rev-vdW-DF2 predicts that the band of the Si-O stretch of O bonded to Hf and Si (one mode per cell) at the reacting site before the step O-H* + O-HfCl3* → (O)2HfCl2* + HCl (earlier: HfCl4 binds at O-H and loses Cl as HCl) on amorphous SiO2 slab bearing 4.1 OH per square nanometer of surface (A_cell = 1.5 nm²) (remark: not checked against measurements; one small patch, and a learned potential made the glass) has an IR intensity per cell with the field normal to the surface of 320 km/mol. DFT (PBEsol) predicts that the band of the Ge-H stretch of GeH bonded to Ge and two Si (one mode per cell) at the reacting site before the step CH3* + H* → CH4(g) (at two bonded surface atoms (Ge-CH3 and Ge-H)) on otherwise H-covered Si(110) (1.3 nm² cell) (remark: not checked against measurements; rough, from few k-points) has an integrated IR absorption intensity per cell, summed over both in-plane polarisations of 150 km/mol.